DFT results

Compound  Symmetry  Method  Remark  Result
RbTbS₂(10-14) [R-3m] covered by ZrAl₃(101) [I4/mmm]  -  r2SCAN+rVV10 with HSE06 band edges  this method failed a lab check: a barrier's change between two metals on one substrate; 4f levels left out  Schottky barrier Φ_n 0.706 eV; Schottky barrier Φ_p 2.42 eV
Fm-3m Al(111) on Fm-3m BaSe(100)  -  r2SCAN+rVV10  -  shortest nearest-neighbour distance across the interface 2.54 Å; interfacial dipole 1.51 eV
film of Sb(0001) [R-3m] on Ta₂C(0001) [P-3m1]  -  r2SCAN+rVV10  -  work of separation (WoS) 2.06 J/m2; shortest nearest-neighbour distance across the interface 2.72 Å; work function of the film minus that of the substrate -0.972 eV
BeO₂H₂(011) [P2₁2₁2₁]/BaO(100) [Fm-3m] heterointerface  -  r2SCAN+rVV10 with HSE06 band edges  -  valence band offset ΔE_v (positive if lower in the substrate) -2.30 eV; conduction band offset ΔE_c (positive if lower in the substrate) 2.08 eV
pyrochlore lanthanum hafnate  Fd-3m, no. 227  DFT-r2SCAN  -  heat of formation -3.8 eV per atom
P-3m1 SrMg2As2(10-11) on I-42d CuInS2(103)  -  r2SCAN+rVV10 with HSE06 band edges  -  valence band offset ΔE_v (positive if lower in the substrate) -0.113 eV; conduction band offset ΔE_c (positive if lower in the substrate) 0.557 eV
R-3 TiNb3O6(10-11) on I-42d CuAlSe2(110)  -  r2SCAN+rVV10 with HSE06 band edges  -  valence band offset ΔE_v (positive if lower in the substrate) -0.194 eV; conduction band offset ΔE_c (positive if lower in the substrate) -1.16 eV
B27 titanium monosilicide  -  DFT-r2SCAN  -  net magnetic moment μ 0.0 μ_B/atom
RuS₂(100) [Pa-3]/Ba₂ZnO₃(001) [C2/c] heterointerface  -  r2SCAN+rVV10 with HSE06 band edges  -  valence band offset ΔE_v (positive if lower in the substrate) 0.562 eV; conduction band offset ΔE_c (positive if lower in the substrate) -2.16 eV
film of TiC(100) [Fm-3m] on Ta₄N₅(001) [I4/m]  -  r2SCAN+rVV10  -  work of separation (WoS) 4.29 J/m2; shortest nearest-neighbour distance across the interface 2.10 Å; work function of the film minus that of the substrate 1.79 eV
ZrSSe/Mo₀.₇₅W₀.₂₅Te₂ bilayer  -  HSE06 with r2SCAN's spin-orbit shift  unreliable, as it has next to no gap  computed band gap E_g of the bottom layer 1.33 eV; computed band gap E_g of the top layer 1.38 eV
P63/mmc C(0001) on Cccm SrGa2Te4(110), fit 2  -  r2SCAN+rVV10  this method failed a lab check: work of separation  work of separation (WoS) 0.137 J/m2
I4/mcm Co2B(110) on Fm-3m KI(100)  -  r2SCAN+rVV10 with HSE06 band edges  this method failed a lab check: a barrier's change between two metals on one substrate  Schottky barrier Φ_n 1.37 eV; Schottky barrier Φ_p 3.34 eV
film of GdGaO₃(100) [Pnma] on NdAlO₃(10-14) [R-3c]  -  r2SCAN+rVV10  -  work of separation (WoS) 3.42 J/m2; shortest nearest-neighbour distance across the interface 1.88 Å; interfacial dipole -0.395 eV
CdS(110) [F-43m]/LaScO₃(001) [Pnma] heterointerface  -  r2SCAN+rVV10 with HSE06 band edges  -  valence band offset ΔE_v (positive if lower in the substrate) 0.820 eV; conduction band offset ΔE_c (positive if lower in the substrate) -2.91 eV
AlF₃(10−10) (rhombohedral trifluoride type)–NiAl(110) interface  -  r2SCAN+rVV10  this method failed a lab check: a work of adhesion's change between two substrates  interfacial cleavage energy 0.190 J/m2; work of adhesion (lesser of the work of separation and twice the metal surface energy) 0.188 J/m2; equilibrium wetting angle θ_eq 155 °
film of Y₃GaO₆(110) [Cmc2₁] on Tm₂O₂S(01-11) [P-3m1]  -  r2SCAN+rVV10  -  work of separation (WoS) 1.21 J/m2; shortest nearest-neighbour distance across the interface 2.20 Å; interfacial dipole -1.44 eV
F-43m GaN(100) on F-43m ZnTe(100), fit 2  -  r2SCAN+rVV10 with HSE06 band edges  -  valence band offset ΔE_v (positive if lower in the substrate) -0.407 eV; conduction band offset ΔE_c (positive if lower in the substrate) 0.563 eV
film of CoSi(110) [P2₁3] on TaO₂(100) [P4₂/mnm]  -  r2SCAN+rVV10  -  work of separation (WoS) 1.19 J/m2; shortest nearest-neighbour distance across the interface 1.72 Å; work function of the film minus that of the substrate 0.522 eV
GeI₂ in bilayer form  -  r2SCAN+rVV10  this method failed a lab check: normal stiffness  perpendicular interlayer spring constant per unit area (k_⊥) 34.9 GPa/nm
InNi/amorphous ZrO₂ stack  -  r2SCAN with HSE06 band edges  a learned potential made the glass; doubtful  Schottky barrier Φ_p 3.81 eV
film of CrSBr(001) [Pmmn] on La₂O₂Te(101) [I4/mmm]  -  r2SCAN+rVV10  -  work of separation (WoS) 0.423 J/m2; shortest nearest-neighbour distance across the interface 3.20 Å; interfacial dipole 2.17 eV
Hf₄N₃  R3m, no. 160  DFT-r2SCAN  -  volume 13 Å3/atom
film of FePt(001) [P4/mmm] on RuP₂(101) [Pnnm]  -  r2SCAN+rVV10  -  shortest nearest-neighbour distance across the interface 2.28 Å; interfacial dipole -0.226 eV
P63mc MgTe(11-20) on C2/c LiTa3O8(110)  -  r2SCAN+rVV10  -  work of separation (WoS) 0.400 J/m2; shortest nearest-neighbour distance across the interface 1.97 Å; interfacial dipole 1.49 eV
film of Pm(0001) [P6₃/mmc] on TiTc(100) [Pm-3m]  -  r2SCAN+rVV10  -  work of separation (WoS) 3.72 J/m2; shortest nearest-neighbour distance across the interface 2.59 Å; work function of the film minus that of the substrate -0.916 eV
Ge/In₀.₁₈₇₅Ga₀.₈₁₂₅P₀.₆₂₅Sb₀.₃₇₅ heterostructure (substrate: Al₀.₉₃₇₅Ga₀.₀₆₂₅As(110))  -  HSE06 + SOC  -  valence band offset ΔE_v (positive if lower in the second layer) 0.261 eV; computed band gap E_g of the first layer 0.670 eV
CaHfO₃/Ca₀.₅Pb₀.₅HfO₃ heterostructure (substrate: KNbO₃(001))  -  a dielectric-dependent hybrid + SOC  -  valence band offset ΔE_v (positive if lower in the second layer) -1.41 eV; computed band gap E_g of the first layer 6.68 eV; computed band gap E_g of the second layer 4.34 eV
BiOCl/Bi₂Te₂S bilayer  -  r2SCAN+rVV10 with HSE06 band edges  this method failed a lab check: barrier for holes  valence band offset ΔE_v (positive if lower in the top layer) 2.54 eV
Sr₂PdSn₆  Cmce, no. 64  DFT-r2SCAN  -  K_0 51 GPa
AlF₃(01-12) [R-3c] covered by TaN(100) [Fm-3m]  -  r2SCAN+rVV10 with HSE06 band edges  this method failed a lab check: a barrier's change between two metals on one substrate  Schottky barrier Φ_n 3.37 eV; Schottky barrier Φ_p 7.37 eV
film of Ba₂TiO₄(001) [P2₁/c] on ZnSb(001) [Pbca]  -  r2SCAN+rVV10  -  work of separation (WoS) 0.634 J/m2; shortest nearest-neighbour distance across the interface 1.94 Å; interfacial dipole -1.78 eV